Computed values

| crystal | symmetry | system | method | remark | result |
|---|---|---|---|---|---|
| freestanding (111)-oriented cubic Fm-3m HfO2 thin film with a thickness of 5 cation layers | - | at +1.5% biaxial strain, bare, held to its symmetry | r2SCAN+rVV10 | not checked against measurements; keeps its phase only while its symmetry is held | mean cation Bader charge in cation layer 1 (counted from the surface, mean of both faces) 2.68 e; mean cation Bader charge in cation layer 2 (counted from the surface, mean of both faces) 2.70 e; mean cation Bader charge in cation layer 3 (counted from the surface, mean of both faces) 2.71 e |
| the aqueous cleavage of the In-P bond of In(OH)2(H2O)-PH2 (a cluster model of InP) by OH⁻ | - | 3 further explicit waters, etchant at 1 mol/L, hydrolysis | ωB97M-V/SMD//B3LYP-D4 | this method missed its lab check; the change with temperature is unreliable; the metal has fewer neighbors than in many solids, so may react far more easily than its film; the metal may hold too few waters; ωB97M-V's barriers on metals are below measured ones | Gibbs energy barrier at 80 °C (largest rise from the reactants or any minimum reached first) 115.2 kJ/mol; log10 of the Eyring rate per bond in s⁻¹ (80 °C, 1 mol/L of etchant) -4.2 |
| one W atom on free-standing monolayer 1H-MoTe2 with one Mo vacancy | - | at its deepest site | r2SCAN+rVV10 | - | distance from the sheet's mid-plane 0.00 Å; Bader charge of W 0.74 e; Hirshfeld moment of W 0.00 μB; net spin moment 0 μB; shortest W-Te distance 2.72 Å |
| clean (001) surface of C54-type TiSi2 | - | MoCl5 adsorbed on a full inhibitor layer of butanethiol (bound by BuSH → C4H9S* + H*; 5.1 per nm²), 1.57 nm² periodic slab model | rev-vdW-DF2//r2SCAN+rVV10 | not checked against measurements; the adsorbed precursor is ionized, so this holds only at about one per cell; the slab has a lower form | molecular adsorption energy (negative if bound) -1.28 eV |
| OH-terminated SiO2(101) (α-cristobalite, single silanols, 4.9 OH nm⁻²) | - | etch step (*O)3Hf(OH) + HCl(g) → (*O)3HfCl + H2O(g) (HCl replacing OH; Hf in place of the reacting Si atom), lateral cell size: 1.63 nm² | r2SCAN+rVV10 | this method missed its lab check on barriers; a higher saddle may lie on the way; the saddle covers only a later part of the step | activation barrier (from the start of the path) 0.62 eV; transition-state energy (relative to the separated reactants) -0.91 eV; overall barrier (largest rise from any state to a later one, desorption included) 1.16 eV |
| gaseous CFBrI2⁻ | - | doublet, anion of: bromofluorodiiodomethane | ωB97X-D3(BJ) | - | Hirshfeld charge on the C atom -0.07 e; Hirshfeld charge on the F atom -0.10 e; Hirshfeld charge on the Br atom -0.16 e; least positive Hirshfeld charge on one I atom -0.48 e; most positive Hirshfeld charge on one I atom -0.19 e; Hirshfeld spin population on the C atom 0.30 |
| SiMe3(NMe2) adsorbed on Ru(0001), with a full layer of H in fcc hollows | - | coverage 0.99 per nm², intact | vdW-DF2 | not checked against measurements | adsorption energy (negative if bound) -0.58 eV |
| 4H-SiC | - | (Va(C) + Va(C)) complex, most favourable atomic arrangement for each defect charge | DD-r2SCAN | not checked against measurements | lowest principal value of the elastic dipole (positive if it expands the crystal) (charge +1, Fermi level at the valence band top) -23.7 eV; middle principal value of the elastic dipole (positive if it expands the crystal) (charge +1, Fermi level at the valence band top) -1.0 eV; highest principal value of the elastic dipole (positive if it expands the crystal) (charge +1, Fermi level at the valence band top) 13.1 eV |
| InGaZnO4 | P2/m | (Hf(In) + Va(Ga)) complex, Ga and Zn ordered in rows, charge -1, spin 1/2, on the In site with 6 O at a mean 2.19 Å, about C1 symmetry, nucleus: Hf with 7 O at 1.97 to 2.41 Å, part of the defect, 4.5 Å from the atom with the most spin | HSE | the isotropic part lacks core polarization | principal ¹⁷⁷Hf hyperfine value (smallest in size) -0.15 MHz; principal ¹⁷⁷Hf hyperfine value (middle in size) -0.27 MHz; principal ¹⁷⁷Hf hyperfine value (largest in size) -0.34 MHz |
| the reaction Cu(CH3C(O)CHC(CH2)O)* → Cu* + CH3C(O)CHC(CH2)O* on Cu(111) | - | - | rev-vdW-DF2 | this method missed its lab check | activation barrier from the adsorbed reactant 0.62 eV |
| a free-standing (001) film of 2 cation layers cut from polar orthorhombic (Pca21) Hf0.5Zr0.5O2 | - | polar axis c, Hf and Zr in alternate planes, in-plane lattice relaxed, with areas as cut, bare, faces named by its polarization as cut | r2SCAN+rVV10 | not checked against measurements; the film left that phase as it relaxed, and what it became depends on the search | mean bond length of O bound to 2 cations (at the polarization's negative face) 1.95 Å; mean Bader charge of O bound to 2 cations (at the polarization's negative face) -1.22 e; mean bond length of O bound to 4 cations (at the polarization's negative face) 2.22 Å; mean Bader charge of O bound to 4 cations (at the polarization's negative face) -1.38 e |
| B2 YAu | Pm-3m | cell and coordinates from the r²SCAN meta-GGA | LAK + Boltzmann transport with a constant relaxation time | the same calculation in r2SCAN missed its lab check on Hall coefficients for a constant mean free path | ordinary weak-field Hall coefficient at 295 K (negative if electron-like) 0.380 ×10⁻¹⁰ m³/C |
| a-InZnO (In:Zn = 1:1) | - | In atom (bonded to 6 O at 2.08 to 2.50 Å), quenched structure 2, no defects | r²SCAN | such values missed their lab check, which had only other elements; a learned potential made the glass | quadrupole coupling C_Q of ¹¹⁵In -250 MHz; field-gradient asymmetry η 0.85 |
| a-GaZnO (Ga:Zn = 1:1) | - | Zn atom (bonded to 4 O; 3.48 Å from the defect) at an O vacancy (charge +2; the missing O was bonded to 1 Ga and 2 Zn; nearest metals Ga at 1.8 Å, Zn at 2.1 Å, Zn at 2.2 Å, Ga at 3.2 Å and Zn at 3.5 Å) | LAK on r2SCAN geometries | such values missed their lab check; a learned potential made the glass | quadrupole coupling C_Q of ⁶⁷Zn -20.2 MHz |
| clean (110) surface of molybdenum | - | Si atom (in SiH; bonded to H, and to 4 Mo of the surface) of the adsorbed product of the step SiH2* → SiH* + H* (earlier: SiH4 dissociates at its bond to H, then the fragment gives H to the face), adsorbate coverage of 0.89 per nm² | PBEsol ΔSCF on r2SCAN+rVV10 geometries | not checked against measurements; the product may have lower forms | core-level Si 2p3/2 binding-energy shift (relative to Si bonded to 4 H in gaseous SiH4, after adding the adsorbate-free surface's work function) -3.57 eV |
| bare platinum(111) | - | reaction Ru(tmm)(CO)3 → Ru(tmm)(CO)2* + CO* (Ru(tmm)(CO)3 = tricarbonyl(trimethylenemethane)ruthenium) at a full inhibitor layer of trimethoxy(propyl)silane (bound by Si(nPr)(OMe)3 → SiC6H15O3* + ½ H2; 1.8 per nm²), surface cell area 1.67 nm², p = 10 Pa | transition-state theory on optB88-vdW//r2SCAN+rVV10 | not checked against measurements; from a constrained structure, not a true saddle; the inhibitors move aside, over an unknown barrier; the product can fall back, so it assumes a further step that takes 1 s; the top may be a constrained point on the way into the layer; with estimated vibrations | log10 of the net rate per site in s⁻¹, ignoring competing reactions (150 °C) -7.6; log10 of the net rate per site in s⁻¹, ignoring competing reactions (250 °C) -8.7; log10 of the net rate per site in s⁻¹, ignoring competing reactions (350 °C) -9.5 |